First-principles data

[r2SCAN + Landauer transport] Mn at the Σ9 (221)[1-10] symmetric tilt grain boundary in fcc Cu, substituting for Cu, 1.3 solute atoms per nm² (remark: this method missed its lab check on pure metals' clean boundaries; the functionals differ widely on the added resistance; what a magnetic solute adds depends strongly on the functional; may not be converged): specific resistance added to the clean boundary's = 0.014 fΩ m², specific resistance = 0.264 fΩ m², mean electron reflection probability = 23.1 %, Landauer conductance per area = 0.8764 ×10¹⁵ S/m²
[r2SCAN + Landauer transport] O at the Σ7 (321)[-111] symmetric tilt grain boundary in bcc Mo, interstitial, 1.08 solute atoms per nm² (remark: this method missed its lab check on pure metals' clean boundaries; may not be converged): specific resistance added to the clean boundary's = 0.040 fΩ m², specific resistance = 0.807 fΩ m², mean electron reflection probability = 49.0 %, Landauer conductance per area = 0.6077 ×10¹⁵ S/m²
[LAK + Landauer transport] interstitial oxygen at an asymmetric 77° grain boundary in hexagonal close-packed ruthenium, boundary planes (9 -5 -4 -3)/(-3 8 -5 -7), site ranked 73 of 116 from the most stable by a learned potential, 1.09 solute atoms per nm² (remark: the same calculation in r2SCAN missed its lab check on pure metals' clean boundaries): specific resistance added to the clean boundary's = 0.065 fΩ m², specific resistance = 0.778 fΩ m², mean electron reflection probability (incident from the (9 -5 -4 -3) grain) = 53.6 %, mean electron reflection probability (incident from the (-3 8 -5 -7) grain) = 57.1 %, Landauer conductance per area = 0.7116 ×10¹⁵ S/m²
[r2SCAN + Landauer transport] Mn_Al at the Σ5(310)[001] STGB in NiAl (CsCl structure), 1.29 solute atoms per nm² (remark: this method missed its lab check on pure metals' clean boundaries; what a magnetic solute adds depends strongly on the functional; may not be converged): specific resistance added to the clean boundary's = 0.020 fΩ m², specific resistance = 0.594 fΩ m², mean electron reflection probability = 37.3 %, Landauer conductance per area = 0.6275 ×10¹⁵ S/m²
[PBEsol + Landauer transport] aluminum at the Σ3 (111) coherent twin boundary with a [1-10] tilt axis in fcc rhodium, substituting for Rh, 5.33 solute atoms per nm² (remark: the same calculation in r2SCAN missed its lab check on pure metals' clean boundaries; may not be converged): specific resistance added to the clean boundary's = 0.33 fΩ m², specific resistance = 0.408 fΩ m², mean electron reflection probability = 47.3 %, Landauer conductance per area = 1.161 ×10¹⁵ S/m²
[r2SCAN + Landauer transport] C occupying Si sites at the (131) twin plane in C54 TiSi2, 1.37 solute atoms per nm², with a the shortest axis and c the longest (remark: this method missed its lab check on pure metals' clean boundaries; may not be converged): specific resistance added to the clean boundary's = -0.21 fΩ m², specific resistance = 1.73 fΩ m², mean electron reflection probability = 51.9 %, Landauer conductance per area = 0.3003 ×10¹⁵ S/m²
[LAK + Landauer transport] (101) symmetric tilt grain boundary about the [010] axis in θ-CuAl2, with Mg replacing Al, 4.34 solute atoms per nm² (remark: the same calculation in r2SCAN missed its lab check on pure metals' clean boundaries; a lower structure of the clean boundary exists; may not be converged): specific resistance added to the clean boundary's = 0.184 fΩ m², specific resistance = 0.861 fΩ m², mean electron reflection probability = 45.2 %, Landauer conductance per area = 0.5250 ×10¹⁵ S/m²
[LAK + Landauer transport] Cl-doped Σ5 (310)[001] symmetric tilt grain boundary in fcc Ir, substituting for Ir, 4.28 solute atoms per nm² (remark: the same calculation in r2SCAN missed its lab check on pure metals' clean boundaries; the solute changed the boundary's structure; the functionals differ widely on the added resistance; may not be converged): specific resistance added to the clean boundary's = 0.153 fΩ m², specific resistance = 0.972 fΩ m², mean electron reflection probability = 66.2 %, Landauer conductance per area = 0.6809 ×10¹⁵ S/m²
[PBEsol + Landauer transport] Co substituting for Al at the Σ3 (111)[1-10] symmetric tilt grain boundary in CsCl-type RuAl, 6.49 solute atoms per nm² (remark: the same calculation in r2SCAN missed its lab check on pure metals' clean boundaries; what a magnetic solute adds depends strongly on the functional; may not be converged; its magnetic state is unsure): specific resistance added to the clean boundary's = 0.64 fΩ m², specific resistance = 2.14 fΩ m², mean electron reflection probability = 74.8 %, Landauer conductance per area = 0.3497 ×10¹⁵ S/m²